Calculated properties

r²SCAN+rVV10//rev-vdW-DF2 gives the reaction HCOO* → CO2* + H* on Ru(10-11) (remark: the same calculation in rev-vdW-DF2 missed its lab check) an intrinsic activation energy of the surface step, from the adsorbed reactant of 0.49 eV. optB88-vdW//rev-vdW-DF2 predicts that the reaction Cu(dmap)2* → Cu(CH3N(CH3)CH2C(CH3)O)(dmap)* + H* on Al-terminated θ-CuAl2(001) precovered with 21.9 Cu per nm² (1.83 nm² cell, dmap: 1-dimethylamino-2-propoxide) (remark: the same calculation in rev-vdW-DF2 missed its lab check on clean surfaces' barriers; the surface itself rearranges; a bond is so stretched that an adsorbate may be little more than its pieces; the layer has a lower arrangement that the search missed; the barrier may be far too high, as the path may not begin at the reactant's lowest pose; the layer rearranges into a lower form than its reference; the layer is metastable) has an intrinsic activation energy of the surface step, from the adsorbed reactant of 1.41 eV. RPBE//rev-vdW-DF2 gives the decomposition of adsorbed MoCl to Mo and Cl adatoms on Mo(110) precovered with 6.2 × 10¹⁴ I atoms/cm² (surface cell area 1.12 nm²) (remark: the barrier may be too high, as the path starts above the reactants' lowest state) an intrinsic activation energy of the surface step, from the adsorbed reactant of 0.81 eV, an Ea,rev (from separately adsorbed products) of 0.92 eV and a coverage-induced shift of the transition-state energy from its clean-surface value, both relative to the gas phase of 1.45 eV. r²SCAN+rVV10//rev-vdW-DF2 gives the reaction Co(Me-amd)* → Co(CH3NC(CH2)NCH3)* + H* on Si-terminated CoSi2(111) (Me-amd: N,N'-dimethylacetamidinate) (remark: the same calculation in rev-vdW-DF2 missed its lab check) an intrinsic activation energy of the surface step, from the adsorbed reactant of 1.45 eV. rev-vdW-DF2 gives H atom transfer from adsorbed CHCC to the Si-terminated NbSi2(10-12) surface, leaving CCC* (remark: this method missed its lab check; the surface itself rearranges) an intrinsic activation energy of the surface step, from the adsorbed reactant of 1.14 eV. r²SCAN+rVV10//rev-vdW-DF2 predicts that the surface reaction TiF* → Ti* + F* on the N/Ti-terminated TiN(100) surface (remark: the same calculation in rev-vdW-DF2 missed its lab check) has an intrinsic activation energy of the surface step, from the adsorbed reactant of 1.23 eV. r²SCAN+rVV10//rev-vdW-DF2 gives scission of surface-bound CCHCHCCHCO into surface-bound CHCCHCHC and CO on Ir(111) (remark: the same calculation in rev-vdW-DF2 missed its lab check) an intrinsic activation energy of the surface step, from the adsorbed reactant of 0.56 eV. r²SCAN+rVV10//rev-vdW-DF2 predicts that the reaction Al(EtCp)* → Al* + (EtCp)* on Al-terminated RuAl(100) (remark: the same calculation in rev-vdW-DF2 missed its lab check; DFT didn't follow the whole path) has an intrinsic activation energy of the surface step, from the adsorbed reactant of 0.87 eV and a transition-state level on the energy profile, with the gas-phase reactant as zero of -0.42 eV. rev-vdW-DF2 predicts that the reaction Rh(acac)(CO)2* → Rh(acac)(CO)* + CO* on Rh(111) precovered with 10.2 Si per nm² (1.57 nm² cell, acac: acetylacetonate) (remark: this method missed its lab check on clean surfaces' barriers) has an intrinsic activation energy of the surface step, from the adsorbed reactant of 0.82 eV and a transition-state level on the energy profile, with the gas-phase reactant as zero of -2.16 eV. optB88-vdW//rev-vdW-DF2 predicts that the reaction Sc(CH3CH(CH2)CH3)Cl2* → Sc(CH3C(CH2)CH3)Cl2* + H* on Al/Sc-terminated Al3Sc(111) (remark: the same calculation in rev-vdW-DF2 missed its lab check; the barrier may be too low, as DFT didn't follow the whole path) has an intrinsic activation energy of the surface step, from the adsorbed reactant of 0.55 eV. r²SCAN+rVV10//rev-vdW-DF2 gives CH2CH* dissociation to C2H2* + H* on Ni-terminated δ-Ni2Si(100) (cell axes ordered b < a < c) (remark: the same calculation in rev-vdW-DF2 missed its lab check) an intrinsic activation energy of the surface step, from the adsorbed reactant of 1.00 eV. optB88-vdW//rev-vdW-DF2 gives the reaction AlHI2* → AlHI* + I* on Al-terminated Al3Ta(110) (remark: the same calculation in rev-vdW-DF2 missed its lab check) an intrinsic activation energy of the surface step, from the adsorbed reactant of 0.52 eV and a transition-state level on the energy profile, with the gas-phase reactant as zero of -1.96 eV.